| compound | symmetry | case | theory | remark | result |
|---|---|---|---|---|---|
| rhombohedral LaAlO3 | R-3c | interstitial Ag (Ag_i) diffusion, path: the lowest for long-range travel, charge +1 | HSE06 | rough, as the host's stress is far from linear; a rival form or path lies close; not checked against measurements | activation volume for migration (positive when the barrier increases with pressure) 5.3 Å^3; dE_m/dε for in-plane biaxial strain, (001) plane (ε > 0 in tension) -40 meV/%; minimum strain derivative of the migration barrier over orientations, uniaxial stress along [100] (tensile strain positive) -140 meV/%; max. dE_m/dε over orientations (uniaxial stress ∥ [100], tensile ε > 0) 81 meV/% |
| cubic Sc2O3 | Ia-3 | interstitial Cl (Cl_i) diffusion, path: the lowest for long-range travel, charge +1 | HSE06 | a rival form or path lies close; not checked against measurements | activation volume for migration (positive when the barrier increases with pressure) -4.2 Å^3; rate of change of the diffusion barrier with equibiaxial tensile strain in the (001) plane, lowest value over orientations -28 meV/%; biaxial strain sensitivity of the activation energy for migration, (001) plane, tension positive, signed maximum over orientations 165 meV/%; minimum strain derivative of the migration barrier over orientations, uniaxial stress along [110] (tensile strain positive) -124 meV/%; max. dE_m/dε over orientations (uniaxial stress ∥ [110], tensile ε > 0) 103 meV/% |
| zinc-blende GaAs | F-43m | diffusion of the Sc_Ga-V_Ga complex, path: the lowest for long-range travel, charge -3 | HSE06 | a rival form or path lies close; the same calculation in r2SCAN missed its lab check | activation volume for migration (positive when the barrier increases with pressure) -0.7 Å^3; rate of change of the diffusion barrier with equibiaxial tensile strain in the (001) plane, lowest value over orientations -40 meV/%; biaxial strain sensitivity of the activation energy for migration, (001) plane, tension positive, signed maximum over orientations 71 meV/%; minimum strain derivative of the migration barrier over orientations, uniaxial stress along [110] (tensile strain positive) -27 meV/%; max. dE_m/dε over orientations (uniaxial stress ∥ [110], tensile ε > 0) 67 meV/% |
| Nb | Im-3m | Cr migration by the vacancy mechanism, path: the lowest for long-range travel, on Nb's site, paired with a vacancy of Nb | PBEsol | an unconfirmed saddle; this method missed its lab check | activation volume for migration (positive when the barrier increases with pressure) 2.9 Å^3 |
| zinc-blende InP | - | interstitial Ni (Ni_i) diffusion, path: the lowest for long-range travel, charge 0 | PBEsol | the same calculation in r2SCAN missed its lab check | activation volume for migration (positive when the barrier increases with pressure) -1.4 Å^3; dE_m/dε for in-plane biaxial strain, (001) plane (ε > 0 in tension) 5 meV/%; minimum strain derivative of the migration barrier over orientations, uniaxial stress along [110] (tensile strain positive) -22 meV/%; max. dE_m/dε over orientations (uniaxial stress ∥ [110], tensile ε > 0) 28 meV/% |
| rutile GeO2 | P42/mnm | W migration by the interstitial mechanism, path: the lowest for long-range travel along one line, charge +3 | HSE06 | a rival form or path lies close; not checked against measurements | activation volume for migration (positive when the barrier increases with pressure) -2.2 Å^3 |
| zinc-blende GaP | F-43m | interstitial Ge (Ge_i) diffusion, path: the lowest for long-range travel, charge +2 | HSE06 | a rival form or path lies close; not checked against measurements | activation volume for migration (positive when the barrier increases with pressure) 3.0 Å^3; rate of change of the diffusion barrier with equibiaxial tensile strain in the (001) plane, lowest value over orientations -25 meV/%; biaxial strain sensitivity of the activation energy for migration, (001) plane, tension positive, signed maximum over orientations -8 meV/%; minimum strain derivative of the migration barrier over orientations, uniaxial stress along [110] (tensile strain positive) -65 meV/%; max. dE_m/dε over orientations (uniaxial stress ∥ [110], tensile ε > 0) 41 meV/% |
| hexagonal La2O3 | P-3m1 | interstitial B (B_i) diffusion, path: the lowest for long-range travel within one plane, charge -1 | HSE06 | a change of spin could lower the barrier; a rival form or path lies close; not checked against measurements | activation volume for migration (positive when the barrier increases with pressure) -12.3 Å^3 |